First-principles data

Mg₃P₂ (P-3m1); r²SCAN + SOC; magnitude of the valence-band spin splitting 0.00 meV; valence-band spin-splitting coefficient α 0.00 eV Å; magnitude of the conduction-band spin splitting 0.00 meV; conduction-band spin-splitting coefficient α 0.00 eV Å